Simulation summary

Ba2SrMg (space group P4/mmm), (110) surface, 9.2 Å film by DFT-r2SCAN => E$_{vac}$ − E$_F$ 2.52 eV
PdSe$_2$, (11-20)-oriented film, around 8 Å in thickness by DFT-HSE06 => E$_{vac}$ − E$_F$ 4.88 eV
NbNiSn (space group F-43m), (110) slab, film thickness 10.5 Å by DFT-r2SCAN => E$_{vac}$ − E$_F$ 4.61 eV
MgAgF$_4$ (space group P2$_1$/c), (001) slab, film thickness 8.1 Å by TASK => E$_{vac}$ − E$_F$ 6.86 eV
CaIrSn, (100) film, about 11 Å thick (on the ordered crystal's own axes) by DFT-r2SCAN => E$_{vac}$ − E$_F$ 3.41 eV
Sn3TeSe3 (space group P21/m), (100) surface, 8.8 Å film by optB86b-vdW => E$_{vac}$ − E$_F$ 5.07 eV
Y2RuCo (space group Fm-3m), (110) surface, 7.1 Å film by HSE12s (remark: doubtful) => E$_{vac}$ − E$_F$ 3.46 eV
Ba$_3$Ca (space group P-6m2), (11-20) slab, film thickness 6.3 Å by HSEsol (remark: doubtful: a label or description may not fit the structure that was computed) => E$_{vac}$ − E$_F$ 2.42 eV
YNi$_4$ZnSn$_2$ (space group R-3m), (11-20) slab, film thickness 6.3 Å by GAM => E$_{vac}$ − E$_F$ 4.15 eV
AuSn$_2$Bi (space group R-3m), (11-20) slab, film thickness 8.5 Å by DFT-PBEsol => E$_{vac}$ − E$_F$ 4.23 eV
V$_5$Ga$_3$ (space group I-4m2), (100) slab, film thickness 9.1 Å by N12 => E$_{vac}$ − E$_F$ 4.11 eV
Ni$_5$Ga$_6$ (space group Immm), (001) slab, film thickness 5.9 Å by DFT-HSE06 => E$_{vac}$ − E$_F$ 4.72 eV
SrAgIn$_2$ (space group R-3m), (11-20) slab, film thickness 9.3 Å by DFT-PBEsol => E$_{vac}$ − E$_F$ 3.77 eV
PbSnSe2 (space group R3m), sheet, 2 layers by DFT (LDA) (remark: doubtful) => E$_{vac}$ − E$_F$ 5.43 eV
IrGeSe, (001)-oriented film, ~14 Å thick, indexed on the ordered crystal's axes, outermost Se replaced by S by DFT-HSE06 (remark: doubtful: this k-mesh is coarse for a metal) => E$_{vac}$ − E$_F$ 4.74 eV
BaSr, (10-10)-oriented film, about 11 Å thick, with europium in place of the outermost barium by DFT-HSE06 => E$_{vac}$ − E$_F$ 2.58 eV
Ag$_9$Cu (space group C2/m), (100) slab, film thickness 9.9 Å by r2SCAN+D3(BJ)-ATM => E$_{vac}$ − E$_F$ 4.19 eV
Ti$_3$Co$_2$Ga$_3$ (space group P-62m), (10-10) slab, film thickness 17.1 Å by DFT (LDA) => E$_{vac}$ − E$_F$ 4.16 eV
AgAl (space group P2$_1$/m), (001) slab, film thickness 6.6 Å by HSEsol (remark: doubtful) => E$_{vac}$ − E$_F$ 4.30 eV
YPd$_3$Au$_4$ (space group Immm), (010) slab, film thickness 10.3 Å by GAM => E$_{vac}$ − E$_F$ 4.23 eV
MnFe$_2$Pt$_8$ (space group C2/m), (100) slab, film thickness 13.3 Å by vdW-DF2 => E$_{vac}$ − E$_F$ 5.04 eV
Zr2BN (space group Cmcm), (001) surface, 12.7 Å film by DFT-r2SCAN => E$_{vac}$ − E$_F$ 3.20 eV
YRhGe (space group Pnma), (110) slab, film thickness 9.1 Å by HISS => E$_{vac}$ − E$_F$ 3.56 eV
NbAu$_2$ (space group P6/mmm), (11-20) slab, film thickness 6.9 Å by r2SCAN+SOC => E$_{vac}$ − E$_F$ 5.09 eV
IrO$_3$ (space group R-3c), (11-20) slab, film thickness 4.8 Å by DFT-HSE06 => E$_{vac}$ − E$_F$ 7.29 eV
YAg$_2$Al$_2$ (space group P4/nmm), (110) slab, film thickness 4.2 Å by DFT-r2SCAN => E$_{vac}$ − E$_F$ 4.11 eV
MgAg$_2$TeSe$_4$ (space group Imma), (110) slab, film thickness 8.3 Å by v2-sregTM => E$_{vac}$ − E$_F$ 4.82 eV
PtCu2 (space group P-3m1), (11-20) surface, 4.0 Å film by DFT-PBEsol => E$_{vac}$ − E$_F$ 4.94 eV
CuSn$_2$ (space group Pnma), (001) slab, film thickness 17.6 Å by HISS+SOC => E$_{vac}$ − E$_F$ 4.62 eV
Ti$_2$As (space group Pnma), (001) slab, film thickness 12.2 Å by DFT-r2SCAN => E$_{vac}$ − E$_F$ 4.02 eV
TaW2Mo (space group Immm), (010) surface, 4.5 Å film by DFT (LDA) => E$_{vac}$ − E$_F$ 4.52 eV
Pd$_4$Si (space group P4/nbm), (101) slab, film thickness 9.1 Å by DFT-PBEsol => E$_{vac}$ − E$_F$ 4.87 eV